## the gas-phase dissociation Ru(CO)(N2) → Ru(CO) + N2
CCSD(T)//ωB97X-D3(BJ) results
remark: not checked against measurements
bond cleavage energy at 0 K: 0.80 eV

## Mg-Ti co-doped wurtzite Al₀.₆₇Sc₀.₃₃N with 4.17% Mg and 4.17% Ti on the cation sites, 0 GPa, Al₂₈Sc₁₆Ti₂Mg₂N₄₈ quasirandom supercell, single configuration, one polar domain
HSE06 hybrid DFT results
remark: the same calculation in r2SCAN+rVV10 missed its lab check
piezoelectric coefficient d33: 28.6 pm/V
piezoelectric coefficient d31: -10.0 pm/V
piezoelectric coefficient d15: -2.0 pm/V
effective thin-film piezoelectric constant d33,f, clamped in plane, along c: 14.38 pm/V

## isolated slab of 6 cation layers cleaved from bulk rutile SnO₂ (P42/mnm) along the (100) plane, 2×1 slab, coverage of 1 NH₃ per 30 Å² on each face
one-shot HSE06 on r²SCAN+rVV10 orbitals and geometries results
remark: not checked against measurements; sensitive to the arrangement of H; a one-shot gap may be too wide; the k-mesh can miss a band edge
depth of the conduction band minimum below the vacuum level, averaged over both faces: 4.00 eV
theoretical bandgap energy (counting any surface states): 3.23 eV

## gas-phase reaction SnMe3(Me-amd) → SnMe3 + Me-amd, Me-amd: N,N'-dimethylacetamidinato
a collision-limit estimate on CCSD(T)//PBE0-D3(BJ) results
remark: not checked against measurements; the program warned about an electronic state
log10(k∞,max/s⁻¹) at 200 °C: -16.6
log10(k∞,max/s⁻¹) at 300 °C: -10.3
log10(k∞,max/s⁻¹) at 400 °C: -5.8

## F-43m InP host with carbon incorporated at 3.12% of the indium lattice positions (6.1×10²⁰ cm⁻³), periodic array of neutral dopants, at the undoped r2SCAN+rVV10 lattice, site symmetry 3m, no spin-orbit coupling
TASK on r²SCAN geometries results
remark: not checked against measurements; another form is close in energy, and other methods may prefer it
shift ΔE of the lowest CBM-derived majority-spin level upon doping: -0.471 eV
percentage spectral weight in the lowest-lying majority-spin level of the split conduction band bottom: 50 %
energy shift upon doping of the second-lowest majority-spin level of the split conduction band minimum: 0.316 eV
spectral weight of the second-lowest level into which the conduction band edge splits (majority spin): 39 %

## gas-phase reaction MoOF2 → MoF2 + O
CCSD(T)//PBE0-D3(BJ) results
remark: not checked against measurements
298 K enthalpy of reaction: 660.2 kJ mol⁻¹

## amorphous SiO2 with 4.1 OH per nm², tricarbonyl(trimethylenemethane)ruthenium adsorbed on a full inhibitor layer of tris(dimethylamino)(methyl)silane (bound by SiMe(NMe2)3 + H* → SiC5H15N2* + C2H7N; 1.4 per nm²), 1.45 nm² cell
rev-vdW-DF2//r²SCAN+rVV10 results
remark: not checked against measurements; one patch of a glass that a learned potential made; the slab has a lower form
energy of molecular adsorption, with negative values meaning bound: -0.59 eV

## diamond cubic Si in Fd3̄m, cubic, Nbᵢ, charge +2, spin 3/2, about Td symmetry, nucleus: Si with 4 Si at 2.35 to 2.36 Å, 4.54 Å from the atom with the most spin, mean of 12 alike
DD-PBE0 on HSE06 geometries results
remark: sensitive to the k-mesh
atomic spin population (Voronoi partitioning): 0.008 electrons

## In replacing one Ge atom in isolated 1L puckered GeSe
HSE06 hybrid DFT results
remark: such sites, shapes and spins missed their lab check
spin magnetic moment per supercell, charge state -1: 0.0 μB
nearest-neighbor In–Se distance in charge state -1: 2.97 angstrom
atomic charge of In by Bader partitioning, total charge -1: 0.58 e

## amorphous indium-gallium oxide (1:5 In:Ga), Ga atom (bonded to 4 O; to 5 O without the defect; 2.38 Å from the defect) at an O vacancy (charge 0; the missing O was bonded to 1 In and 3 Ga; nearest metals Ga at 1.3 Å, In at 2.2 Å, Ga at 2.4 Å, Ga at 3.0 Å and In at 3.5 Å)
LAK on r²SCAN geometries results
remark: such values missed their lab check; a learned potential made the glass
C_Q (e²qQ/h) of ⁷¹Ga: 20.3 MHz

## pristine Cu(111), reaction Ru(tmm)(CO)3 → Ru(tmm)(CO)2* + CO* (Ru(tmm)(CO)3 = tricarbonyl(trimethylenemethane)ruthenium) at a full inhibitor layer of hexafluoroacetylacetone (enol) (bound by Hhfac → C5HO2F6* + ½ H2; 2.7 per nm²), less one molecule per cell,, A = 1.48 nm² per cell
r²SCAN+rVV10 results
remark: the inhibitors move aside, over an unknown barrier
Ru–C distance between the reacting atoms in the transition state: 2.67 angstrom
C–Cu distance between the reacting atoms in the transition state: 1.85 angstrom

## gas-phase dissociative electron attachment e⁻ + ZnCpEt → ZnCp⁻ + C2H5
r²SCAN-D4//ωB97X-D3(BJ) results
remark: not checked against measurements
E_th (thermochemical, 0 K): 0.86 eV

## InGaZnO₄ in P2/m, monoclinic, (V_Ga + Sn_Ga) complex, Ga and Zn ordered in rows, charge -1, spin 1/2, about C1 symmetry, nucleus: In with 6 O at 2.09 to 2.25 Å, 4.81 Å from the atom with the most spin
PBEsol on HSE06 geometries results
remark: this charge is never the stable one
C_Q(¹¹⁵In): 189 MHz
atomic spin population (Voronoi partitioning): 0.000 electrons

## bare Mo(110) surface, surface Mo atom (bonded to H and 10 Mo; level with the adsorbate-free surface's top heavy atom; one of 2 alike) beside reacted MeOH (split into CH3O (on Mo) and H (on Mo)), coverage 0.89 × 10¹⁴ cm⁻²
r²SCAN ΔSCF on r²SCAN+rVV10 geometries results
remark: other products may be lower
Fermi-referenced Mo 3d5/2 XPS binding energy calibrated to a single measured peak: 227.65 eV
Mo 3d5/2 binding energy shift relative to the substrate peak: -0.24 eV
initial-state contribution to the Mo 3d5/2 core-level shift relative to the substrate peak: -0.09 eV
final-state component of the Mo 3d5/2 CLS (referenced to the substrate line): -0.15 eV

## gaseous norbornadiene, name: bicyclo[2.2.1]hepta-2,5-diene
r²SCAN-D4//ωB97X-D3(BJ) results
remark: this method's mean absolute error is over its lab check's limit
vertical ionization potential: 8.30 eV

## CaSi₂ in R3̄m, rhombohedral, 0.2 at.% Si-rich
r²SCAN + transition-state theory with r²SCAN vibrations results
remark: this method missed its lab check on diffusion in compounds; a lower path may exist
E_a of the formula-unit net-transport diffusivity (not tracer) at 300 °C, ⊥ c: 1.24 eV
base-10 logarithm of the in-plane (basal) formula-unit diffusion coefficient for net, non-tracer transport, in cm²/s, at 100 °C: -20.9
base-10 logarithm of the in-plane (basal) formula-unit diffusion coefficient for net, non-tracer transport, in cm²/s, at 300 °C: -15.3
base-10 logarithm of the in-plane (basal) formula-unit diffusion coefficient for net, non-tracer transport, in cm²/s, at 400 °C: -13.5
D_0 for net transport of whole formula units (not tracer), ⟂ c: 4e-05 cm²/s
ΔV* of the net-transport diffusivity of whole formula units (not tracer), in the basal plane: -0.42 atomic volumes

## gaseous In(OH)2, name: dihydroxoindium
ωB97M-V//ωB97X-D3(BJ) results
remark: not checked against measurements
vertical ionization potential: 8.63 eV
adiabatic ionization energy: 7.69 eV
EA_vert: 1.91 eV
adiabatic electron affinity (EA_a): 2.40 eV
anion vertical electron detachment energy (VEDE): 2.74 eV

## the reaction Cu(cyclo[CH2CH2CHCHCH2CHCHCH])(hfac)* → Cu(hfac)* + cyclo[CH2CH2CHCHCH2CHCHCH]* on Al-terminated θ-CuAl2(001), hfac: hexafluoroacetylacetonate
RPBE//rev-vdW-DF2 results
remark: this method puts whole depositions too far uphill; a pose with a barely broken bond is lower
energy of reaction with all species adsorbed separately: -0.66 eV

## gaseous Ru(PhEt), name: (ethylbenzene)ruthenium
ωB97M-V without VV10//ωB97X-D3(BJ) results
remark: not checked against measurements
mean static electronic polarizability volume α′: 18.8 Å3

## CH₂CHCHO adsorbed on the Ru (0001) facet
detailed balance with unit sticking on rev-vdW-DF2 results
remark: this method missed its lab check on binding energies
log10(k_d/s⁻¹) for desorption at 200 °C: -7.6
log10(k_d/s⁻¹) for desorption at 300 °C: -3.1
log10(k_d/s⁻¹) for desorption at 400 °C: 0.0

## gas-phase dissociation CF3NF2⁻ (much stretched) → CF3⁻ + NF2, parent molecule: pentafluoromethylamine
ωB97M-V//ωB97X-D3(BJ) results
remark: not checked against measurements
energy change on dissociation at 0 K: 2.55 eV

## bare W(110), reaction iPrOH → OiPr* + H* (by O-H scission; iPrOH = isopropanol), 1.13 nm² cell
optB88-vdW//r²SCAN+rVV10 results
remark: r2SCAN+rVV10 missed its lab check on barriers
barrier height measured from the adsorbed state: 0.35 eV
transition-state energy relative to the separated reactants: -0.74 eV

## gas-phase reaction HN(CH3)2 + Si(CH3)(OSiH3)3 → CH4 + Si(OSiH3)3(N(CH3)2), second reactant: a molecular model of a methyl; surface modeled: a low-k organosilicate
transition-state theory with Eckart tunneling on PW6B95-D3(BJ)//ωB97X-D3(BJ) results
remark: not checked against measurements
log10 of the bimolecular rate constant in cm³/(molecule·s) at 100 °C (high-pressure limit): -39.4
log10 of the bimolecular rate constant in cm³/(molecule·s) at 200 °C (high-pressure limit): -34.2
log10 of the bimolecular rate constant in cm³/(molecule·s) at 300 °C (high-pressure limit): -30.7
log10 of the bimolecular rate constant in cm³/(molecule·s) at 400 °C (high-pressure limit): -28.2

## NiAl in Pm3̄m, cubic, freestanding (110) thin film (t = 0.61 nm), 3-layer slab at 300 K, current in the [11̄0] direction
RPBE on rescaled r²SCAN geometries results
remark: not checked against measurements
width-normalised ballistic conductance for a chemical potential shift of -0.2 eV: 7.08 G₀/nm
width-normalised ballistic conductance for a chemical potential shift of -0.1 eV: 6.90 G₀/nm
width-normalised ballistic conductance for a chemical potential shift of +0.1 eV: 7.71 G₀/nm
width-normalised ballistic conductance for a chemical potential shift of +0.2 eV: 8.41 G₀/nm

## La-substituted polar orthorhombic Hf₀.₅Zr₀.₅O₂ with La on 6.25% of cation sites and 1.56% of the O sites vacant to compensate it, (111) film with ε_xx = ε_yy = +3% in the film plane, one Hf₁₅Zr₁₅La₂O₆₃ SQS supercell, homogeneous reversal via space group Pbcm, O atoms traversing the cation planes
r²SCAN+rVV10 results
remark: not checked against measurements
switching barrier E_b: 153.1 meV per formula unit
E_reversed − E_initial (dopants fixed in place): -2.2 meV per formula unit
P_s along c (ΔP/2): 72.9 μC/cm²
out-of-plane spontaneous polarization: 41.0 μC/cm²

## F_O in amorphous In-Ga-Zn-O (In:Ga:Zn = 10:1:1), O site originally coordinated by three In at 2.07, 2.10 and 2.16 Å, Fermi level at the CBM, relative to ½F₂ and ½O₂
DD-PBE0 results
remark: a learned potential made the glass; not checked against measurements; one site in one model; the ion has left its site, so it's more like an interstitial near a neutral vacancy
formation energy at charge -1: 0.46 eV

## NiSi in Pnma, P trapped at a vacancy of Ni, P next to 5 Ni and 3 Si, one Si atom moved from its own site to a site of Ni
r2SCAN meta-GGA results
remark: rough, from a coarse k-mesh
defect relaxation volume: 5.8 Å3

## reaction SiCH3* → CH3* + Si* on Si-terminated MnP-type RhSi(011) (axes b < a < c)
optB88-vdW//rev-vdW-DF2 results
remark: the same calculation in rev-vdW-DF2 missed its lab check
intrinsic activation energy of the surface step, from the adsorbed reactant: 1.06 eV

## 4H-SiC in P63mc, As on Si's site next to O on C's site, 4H polytype, charge +1, on the C site with 4 Si at 1.88 to 1.90 Å and the Si site with 4 C at 1.88 to 1.89 Å
r2SCAN meta-GGA results
remark: such values missed their lab check
Si 2p binding energy shift relative to defect-free bulk in the initial-state approximation (single atom 2.2 Å from the defect centre): 1.29 eV
initial-state Si 2p ΔBE referenced to the defect-free host (1 atom, distance to defect center 2.3 Å, algebraic minimum over 2 nonequivalent sites at that distance): 1.18 eV
initial-state Si 2p core-level binding energy shift relative to the pristine crystal for an atom 2.3 Å from the defect center (higher value of 2 inequivalent site types at that distance): 1.29 eV
initial-state C 1s ΔBE referenced to the defect-free host (1 atom, distance to defect center 2.7 Å, algebraic minimum over 2 nonequivalent sites at that distance): 0.67 eV
C 1s BE(defective) − BE(pristine), initial state only, 2-atom mean for the higher-valued of 2 kinds of site at 2.7 Å from the defect centre: 0.77 eV
C 1s binding energy shift relative to defect-free bulk in the initial-state approximation (single atom 2.9 Å from the defect centre): 0.78 eV

## O-transfer step from adsorbed CCHCHCO to the Rh(211) surface, CCHCHCO* → CCHCHC* + O*
RPBE//rev-vdW-DF2 results
remark: not checked against measurements
energy of reaction with all species adsorbed separately: -0.21 eV

## the gas-phase dissociation SiMe3(OPh)⁺ → SiMe2(OPh) + CH3⁺
ωB97M-V//ωB97X-D3(BJ) results
remark: not checked against measurements
energy change on dissociation at 0 K: 5.97 eV

## BaMo₃Se₃ in P6₃/m, hexagonal, r2SCAN-relaxed structure
LAK + Boltzmann transport with a constant relaxation time results
remark: the same calculation in r2SCAN missed its lab check on Hall coefficients for a constant mean free path; the mean Hall coefficient's sign depends on the scattering that is assumed; may not be converged; so anisotropic that a polycrystal's value can lie far from the mean; numerically unsure, as it hardly conducts in one direction
normal Hall coefficient at 295 K (low field along a, negative for n-type conduction): -5.54 ×10⁻¹⁰ m³/C
ordinary Hall resistivity per unit field ρ_H/B at 295 K for weak B along c (negative for electron-like conduction): 103 ×10⁻¹⁰ m³/C
ordinary R_H at 295 K (low-field limit, directional average, negative if electron-like): 30.6 ×10⁻¹⁰ m³/C